Simulation summary

| crystal | space group | system | functional | remark | result |
|---|---|---|---|---|---|
| manganese iron gallium germanide (Mn₃Fe₃GaGe) | P4mm | - | r2SCAN meta-GGA | doubtful: it includes the strain energy of another functional's geometry | E_f -0.1 eV/atom |
| H₂HgSnO₄ | Pmc2₁ | - | HSE06@PBE | - | calculated lowest direct bandgap 1.718 eV |
| indium gallium oxide (In₃GaO₆) | R3 | -1% biaxial strain in the (0001) plane | HSE06@PBE | - | calculated bandgap 3.0 eV |
| GeSi₃O₈ | C2/m | at 2 GPa | PBE+D3(BJ) | - | electron effective mass m* 0.45 m₀ |
| Ru₄Rh₂CoCuAl₈ | Cmmm | - | vdW-DF-C09 | - | density of states within about 0.4 eV of the Fermi energy 0.392 states/eV per atom |
| wurtzite BN | - | -2.4% uniaxial strain along [1-100] | DFT-LDA | - | direction-averaged hole mass mh (harmonic mean) 0.694 m₀; total energy per atom referenced to zero strain 10.32 meV atom⁻¹; σ (uniaxial, tension positive) -24.27 GPa |
| magnesium indium oxide (MgIn₂O₄) | Imma | - | DFT (PBEsol) | - | E_f -2.0 eV/atom |
| BaCu2As2 | I4/mmm | - | DFT (PBE) | - | V/N 21 A^3/atom |